{"compound": "Ti2Ag3", "space_group": "P4/nmm", "system": "(110) surface, 4.7 Å film", "method": "PBEsol+SOC", "electronic density of states near the Fermi level (within about 0.2 eV) [states/eV per atom]": 1.097, "maximum spin magnetic moment on a single atom [μ_B]": 0.838, "maximum absolute m_orb over all atomic sites [μ_B]": 0.013}
{"compound": "(100)-oriented BaIn2Ga2 surface", "space_group": "I4/mmm", "system": "9.5 Å film", "method": "r2SCAN", "electronic density of states near the Fermi level (within about 0.2 eV) [states/eV per atom]": 0.537}
{"compound": "ScFeGe", "space_group": "I4/mmm", "method": "PBEsol", "electronic density of states near the Fermi level (within about 0.2 eV) [states/eV per atom]": 0.467, "spin polarization near the Fermi level [%]": -21.70, "GH [GPa]": 65.29, "E_Hill [GPa]": 164.3, "elastic tensor component C11 [GPa]": 217.6, "elastic tensor component C12 [GPa]": 45.62}
{"compound": "TmPtP", "space_group": "P-6m2", "method": "OFR2", "electronic density of states near the Fermi level (within about 0.2 eV) [states/eV per atom]": 2.826, "average vF [10⁵ m/s]": 0.961, "spin polarization near the Fermi level [%]": -86.01, "maximum spin magnetic moment on a single atom [μ_B]": 1.454}
{"compound": "(110)-oriented HfZr4Zn surface", "space_group": "P4/mmm", "system": "8.9 Å film", "method": "LDA", "electronic density of states near the Fermi level (within about 0.2 eV) [states/eV per atom]": 1.521}
{"compound": "(110)-oriented CoPtCuAl5 surface", "space_group": "P4mm", "system": "10.0 Å film", "method": "HSE12s", "electronic density of states near the Fermi level (within about 0.2 eV) [states/eV per atom]": 0.286, "spin polarization near the Fermi level [%]": 2.63, "maximum spin magnetic moment on a single atom [μ_B]": 1.831}
{"compound": "(100)-oriented AuAsTe surface", "space_group": "C2/m", "system": "17.7 Å film", "method": "HSE06", "remark": "doubtful", "electronic density of states near the Fermi level (within about 0.2 eV) [states/eV per atom]": 0.275}
{"compound": "(101)-oriented Y5CuGa4 surface", "space_group": "P4/mmm", "system": "13.7 Å film", "method": "HSE06", "electronic density of states near the Fermi level (within about 0.2 eV) [states/eV per atom]": 0.525}
{"compound": "HfTaSe2Te2", "space_group": "C2/m", "system": "ultrathin sheet, 1 layer", "method": "HSE06+D3(BJ)", "remark": "doubtful", "electronic density of states near the Fermi level (within about 0.2 eV) [states/eV per atom]": 0.390}
{"compound": "(001)-oriented ZrNiSi2 surface", "space_group": "Cmcm", "system": "3.8 Å film", "method": "HSE06", "electronic density of states near the Fermi level (within about 0.2 eV) [states/eV per atom]": 0.390}
{"compound": "(010)-oriented Ta4Pd surface", "space_group": "Fmmm", "system": "4.5 Å film", "method": "r2SCAN", "electronic density of states near the Fermi level (within about 0.2 eV) [states/eV per atom]": 0.899}
{"compound": "YNiCuSi2", "space_group": "I-4m2", "method": "HSE06", "electronic density of states near the Fermi level (within about 0.2 eV) [states/eV per atom]": 0.288}
{"compound": "(110)-oriented NbNi2Al surface", "space_group": "P4/mmm", "system": "17.6 Å film", "method": "PBEsol", "electronic density of states near the Fermi level (within about 0.2 eV) [states/eV per atom]": 0.666}
{"compound": "(100)-oriented TaRuRhGe surface", "space_group": "I-4m2", "system": "4.0 Å film", "method": "HSE06", "electronic density of states near the Fermi level (within about 0.2 eV) [states/eV per atom]": 0.443}
{"compound": "Pd3Au4", "space_group": "Immm", "method": "MS0", "electronic density of states near the Fermi level (within about 0.2 eV) [states/eV per atom]": 0.641}
{"compound": "Mo3Cr", "space_group": "P4/mmm", "method": "HISS", "remark": "doubtful", "electronic density of states near the Fermi level (within about 0.2 eV) [states/eV per atom]": 0.259}
{"compound": "AgCu3", "system": "thin (110)-oriented layer, about 8 Å thick ({100} on the underlying cubic axes), with Rh for the outermost Ag", "method": "r2SCAN", "electronic density of states near the Fermi level (within about 0.2 eV) [states/eV per atom]": 0.454}
{"compound": "(100)-oriented Ta2NbW5 surface", "space_group": "I4/mmm", "system": "4.5 Å film", "method": "HSE06", "electronic density of states near the Fermi level (within about 0.2 eV) [states/eV per atom]": 0.903}
{"compound": "Rh2Pd3", "system": "thin (0001)-oriented layer, about 11 Å thick ({111} on the underlying cubic axes), with Co for the outermost Rh", "method": "LDA", "electronic density of states near the Fermi level (within about 0.2 eV) [states/eV per atom]": 1.299, "spin polarization near the Fermi level [%]": -63.20, "maximum spin magnetic moment on a single atom [μ_B]": 1.967}
{"compound": "MgIr4", "system": "thin (110)-oriented layer, about 13 Å thick ({210} on the underlying cubic axes), with Pt for the outermost Ir", "method": "optB88-vdW", "electronic density of states near the Fermi level (within about 0.2 eV) [states/eV per atom]": 0.983}
{"compound": "Ta2W3", "space_group": "P4/mmm", "method": "r2SCAN", "electronic density of states near the Fermi level (within about 0.2 eV) [states/eV per atom]": 0.572}
{"compound": "B11 TiAu", "space_group": "P4/nmm", "method": "LDA", "electronic density of states near the Fermi level (within about 0.2 eV) [states/eV per atom]": 0.543, "average vF [10⁵ m/s]": 4.157}
{"compound": "PdNiIn2", "space_group": "Fm-3m", "method": "r2SCAN", "electronic density of states near the Fermi level (within about 0.2 eV) [states/eV per atom]": 0.377, "average vF [10⁵ m/s]": 9.269}
{"compound": "SrCd2Ge2", "space_group": "I4/mmm", "system": "(100) surface, 8.9 Å film", "method": "rev-vdW-DF2", "electronic density of states near the Fermi level (within about 0.2 eV) [states/eV per atom]": 0.470}